Y3Rh2AgIn3 [P-62m, hexagonal] by r²SCAN => ρλ product along the least favorable axis 19.3 ×10⁻¹⁶ Ω m²
La2Au3Al6 [P-62m] by r²SCAN => ρλ product along the least favorable axis 36.9 ×10⁻¹⁶ Ω m²
Ba2Pt6InSi [C2/m, monoclinic] by r²SCAN => ρλ product along the least favorable axis 41.0 ×10⁻¹⁶ Ω m²
EuYb2SbBr3 [P4/mmm, tetragonal] by r2SCAN+rVV10 => ρλ product along the least favorable axis 828 ×10⁻¹⁶ Ω m², transport spin polarization 97 %
LaIrPtSn2 [P4/nmm, tetragonal] by r²SCAN => ρλ product along the least favorable axis 38.7 ×10⁻¹⁶ Ω m²
La2Pd4AsP3 [P-4m2] by r²SCAN => ρλ product along the least favorable axis 46.4 ×10⁻¹⁶ Ω m²
CaMgPd2Ge2 [P-3m1, trigonal] by r²SCAN => ρλ product along the least favorable axis 32.0 ×10⁻¹⁶ Ω m²
Ca2MgSi2 [P4/mbm] by r²SCAN => ρλ product along the least favorable axis 31.6 ×10⁻¹⁶ Ω m², transport spin polarization 10 %
TiCoP [Pnma, orthorhombic] by r²SCAN => ρλ product along the least favorable axis 104 ×10⁻¹⁶ Ω m²
Eu2RhSbO7 [Imma, orthorhombic] by r²SCAN => ρλ product along the least favorable axis 152 ×10⁻¹⁶ Ω m², transport spin polarization 100 %
Ta4NbMo5 [P4/mmm, tetragonal] by r²SCAN => ρλ product along the least favorable axis 8.00 ×10⁻¹⁶ Ω m²
Co2Rh9Ir [P4/mmm, tetragonal] by r²SCAN => ρλ product along the least favorable axis 16.1 ×10⁻¹⁶ Ω m²
ZnMnAlS4 [Imma, orthorhombic] by r²SCAN => ρλ product along the least favorable axis 65.5 ×10⁻¹⁶ Ω m², transport spin polarization 100 %
MgIrPdGa [Pmmm, orthorhombic] by r²SCAN => ρλ product along the least favorable axis 19.5 ×10⁻¹⁶ Ω m²
Zr5Ir2In4 [Pbam, orthorhombic] by r²SCAN => ρλ product along the least favorable axis 111 ×10⁻¹⁶ Ω m²
NbCr2Si6 [C222, orthorhombic] by r²SCAN => ρλ product along the least favorable axis 270 ×10⁻¹⁶ Ω m²
MgCu6Zn6 [Immm] by r²SCAN => ρλ product along the least favorable axis 11.2 ×10⁻¹⁶ Ω m²
SrCaPt2Zn [Imm2, orthorhombic] by r²SCAN => ρλ product along the least favorable axis 22.7 ×10⁻¹⁶ Ω m²
Zr10RhSb5 [I422] by r²SCAN => ρλ product along the least favorable axis 55.2 ×10⁻¹⁶ Ω m²
La6SbP2S3 [C2/m, monoclinic] by r2SCAN+rVV10 => ρλ product along the least favorable axis 29.4 ×10⁻¹⁶ Ω m²
Sc2AuZn [Pmmn, orthorhombic] by r²SCAN => ρλ product along the least favorable axis 73.5 ×10⁻¹⁶ Ω m²
Co2GeSi [P21] by r²SCAN => ρλ product along the least favorable axis 102 ×10⁻¹⁶ Ω m²
Zn5Ga2 [Ibam] by r²SCAN => ρλ product along the least favorable axis 11.9 ×10⁻¹⁶ Ω m²
Zr6PdPt [I4/mmm, tetragonal] by r²SCAN => ρλ product along the least favorable axis 21.2 ×10⁻¹⁶ Ω m²
Gd2Ni12P7 [P-6, hexagonal] by r²SCAN => ρλ product along the least favorable axis 57.9 ×10⁻¹⁶ Ω m², transport spin polarization 4 %
Rh2Ir [P-3m1, trigonal] by r²SCAN => ρλ product along the least favorable axis 4.56 ×10⁻¹⁶ Ω m²
Y3PtIn3Si2 [P-62m] by r²SCAN => ρλ product along the least favorable axis 25.1 ×10⁻¹⁶ Ω m²
ScZr3C2 [P-3m1, trigonal] by r²SCAN => ρλ product along the least favorable axis 27.2 ×10⁻¹⁶ Ω m²
Ir2CoGa [P4/mmm, tetragonal] by r²SCAN => ρλ product along the least favorable axis 21.8 ×10⁻¹⁶ Ω m², transport spin polarization 69 %
Sc2RhAu6 [C2/m, monoclinic] by r²SCAN => ρλ product along the least favorable axis 20.6 ×10⁻¹⁶ Ω m²
BaAgCd2 [Cmcm, orthorhombic] by r²SCAN => ρλ product along the least favorable axis 42.2 ×10⁻¹⁶ Ω m²
Nb2VRu [P4/mmm, tetragonal] by r²SCAN => ρλ product along the least favorable axis 14.4 ×10⁻¹⁶ Ω m²